Within r²SCAN+rVV10, Fm-3m PaN(111) on Fm-3m Cu(100), fit 2 is found to have an interfacial work of separation of 3.28 J m-2, a shortest nearest-neighbor distance across the interface of 2.71 angstrom and a contact potential difference of -1.33 eV.
Fm-3m Ar(100) on R-3m AgInO2(01-12) was studied in r²SCAN+rVV10, where its interfacial work of separation equals 0.182 J m-2, its shortest nearest-neighbor distance across the interface equals 3.21 angstrom and its dipole-induced potential shift at the interface equals -0.363 eV.